DFT-r2SCAN predicts that a defect pair of the H interstitial and a missing O atom (H_i–V_O) in m-ZrO2 (q = 0, 3-coordinate O site, point group C1) (remark: the H fills the vacancy) has an interatomic distance d_H–Zr from the defect H, averaged over 3 adjacent Zr atoms of 2.142 Å and a total spin magnetic moment of 1 μB.